Simulation summary

MACE-MPA-0 (machine-learned potential) gives orthorhombic Lu2IrCoC2 (Pmmm) (remark: without LO-TO splitting) a maximum zone-center phonon frequency (no LO-TO splitting) of 843 cm⁻¹.

DFT (PBEsol) predicts that rhombohedral Sr2LaTaO6 (R-3) (remark: without LO-TO splitting) has a maximum zone-center phonon frequency (no LO-TO splitting) of 767 cm⁻¹.

PET-OMat-S (machine-learned potential) predicts that monoclinic WAl3N4 (P2/m) (remark: without LO-TO splitting) has a maximum zone-center phonon frequency (no LO-TO splitting) of 687 cm⁻¹.

DFT (PBEsol) gives tetragonal Ag2AlGaSe4 (I-4) (remark: without LO-TO splitting) a maximum zone-center phonon frequency (no LO-TO splitting) of 353 cm⁻¹.